1. GaAl7C32N16H32Br24 (C2): r²SCAN+D4 E_f -0.38 eV per atom
2. IrMn5(131) surface (Cmmm): RPBE adsorption energy of atomic hydrogen at the GGA-RPBE level -0.51 eV, adsorption energy of atomic sulfur at the GGA-RPBE level -2.175 eV, difference in energy of adsorption (H minus S) at the GGA-RPBE level 1.66 eV